Formula  Symmetry  Method  Remark  Photodiode saturation current density [A/cm²]
Cd$_2$ZnTe$_3$  Imm2  a photodiode's simulation (drift-diffusion, with HSE06's gap and carriers and r²SCAN+rVV10's spectrum)  for evenly absorbed light, since the calculation absorbs none  902.9